Calculations on rock-salt titanium carbide (Fm-3m) (ε_biax = +0.75% in the (001) plane) with GGA-PBE yield an average DOS within approximately ±0.2 eV of the Fermi level of 0.151 states/eV per atom, a mean Fermi velocity ⟨vF⟩ of 5.671 10⁵ m/s, an E(ε) − E(0) of 1.986 meV per atom and a mean in-plane stress σ∥ (positive = tensile) of 4.116 GPa.

With LDA, we obtain for tetragonal Fe-Ni-Cu-Al compound FeNi₃CuAl₃ (P4mm) an average DOS within approximately ±0.2 eV of the Fermi level of 0.485 states/eV per atom.

With revPBE, we obtain for orthorhombic C₂Ge₂PbSi₃ (Cmm2) (-3% uniaxial deformation along [001], cell otherwise fixed) an average DOS within approximately ±0.2 eV of the Fermi level of 0.256 states/eV per atom.

With LDA, we obtain for hexagonal ZnSiN₂ (zinc silicon nitride) (P-6m2) an average DOS within approximately ±0.2 eV of the Fermi level of 0.271 states/eV per atom, a mean Fermi velocity ⟨vF⟩ of 5.139 10⁵ m/s, a stiffness matrix element C11 of 346.7 GPa, a stiffness matrix element C12 of 374.6 GPa, a stiffness matrix element C13 of 3.96 GPa and a stiffness matrix element C33 of 157.5 GPa.

With r²SCAN, we obtain for monoclinic ordered PdNiSi₀.₅Ge₁.₅ (Pm) (+3% uniaxial deformation along [100], cell otherwise fixed) an average DOS within approximately ±0.2 eV of the Fermi level of 0.349 states/eV per atom, an E(ε) − E(0) of 9.270 meV per atom and a uniaxial stress (+ tensile, − compressive) of 6.280 GPa.

Calculations on rhombohedral ordered ZrSi₁.₅Ge₁.₅C (R3m) with GGA-PBE yield an average DOS within approximately ±0.2 eV of the Fermi level of 0.621 states/eV per atom.

With PBE+D3(BJ), we obtain for NaCl-type tin monophosphide (+3% [001] uniaxial strain) an average DOS within approximately ±0.2 eV of the Fermi level of 0.331 states/eV per atom, a mean Fermi velocity ⟨vF⟩ of 13.34 10⁵ m/s, an E(ε) − E(0) of 9.187 meV per atom and a uniaxial stress (+ tensile, − compressive) of 4.387 GPa.

Calculations on orthorhombic Ta-Zn-Sn compound Ta₂ZnSn (Pmmm) (ε_biax = -0.8% in the (001) plane) with LDA yield an average DOS within approximately ±0.2 eV of the Fermi level of 0.547 states/eV per atom.

With GGA-PBE, we obtain for TiRuNbN3 (P3m1) an average DOS within approximately ±0.2 eV of the Fermi level of 0.352 states/eV per atom.

Calculations on hexagonal MoS₂Se₂V (P-6m2) (ε_biax = +1.5% in the (0001) plane) with LDA yield an average DOS within approximately ±0.2 eV of the Fermi level of 0.567 states/eV per atom, a spin polarisation near the Fermi level of -7.81 % and a largest atomic spin magnetic moment of 0.097 μ_B.

Calculations on In2NSb (Cm) (-1.2% uniaxial strain along [100]) with GGA-PBE (remark: doubtful: the average over energy may be far from the value at the Fermi level itself, and can even change the other way) yield an average DOS within approximately ±0.2 eV of the Fermi level of 0.172 states/eV per atom.

Calculations on monoclinic INi₂P (Cm) with GGA-PBE yield an average DOS within approximately ±0.2 eV of the Fermi level of 0.666 states/eV per atom.

With LDA, we obtain for cubic Cd-Ag compound CdAg (Pm-3m) (constrained to the MgAg lattice) an average DOS within approximately ±0.2 eV of the Fermi level of 0.238 states/eV per atom.

With WC, we obtain for PtPdSi (F-43m) an average DOS within approximately ±0.2 eV of the Fermi level of 0.476 states/eV per atom and a mean Fermi velocity ⟨vF⟩ of 6.284 10⁵ m/s.

With LDA, we obtain for cubic Ca-Tl compound CaTl₃ (Pm-3m) an average DOS within approximately ±0.2 eV of the Fermi level of 0.613 states/eV per atom.

Calculations on monoclinic C₂MoSe₂Te (P2/m) with LDA yield an average DOS within approximately ±0.2 eV of the Fermi level of 0.326 states/eV per atom.